Simulation summary

With r2SCAN, we obtain for HfZn2 (P-3m1) a ΔH_f of -0.15 eV/atom.
Calculations on NbW3 (Immm) (under 8 GPa) with PET-OMAD-S (machine-learned potential) yield a cell volume per atom of 15.6 Å^3/atom.
With PBEsol+DMFT, we obtain for HfNi2Si2 (I4/mmm) (at 5 GPa) a largest paramagnetic-state d-shell local moment at long times of 0.054 Bohr magnetons, a largest instantaneous d-shell moment m_inst of 0.959 Bohr magnetons and a quasiparticle mass enhancement of 1.130.
Calculations on LiBaGaSb2 (I-4m2) with MACE-MPA-0 (machine-learned potential) yield a Hill-averaged shear modulus G_H of 12.95 GPa, an E_VRH of 33.96 GPa, a stiffness matrix element C11 of 53.00 GPa, a stiffness matrix element C12 of 15.30 GPa, a stiffness matrix element C13 of 22.68 GPa and a stiffness matrix element C33 of 42.93 GPa.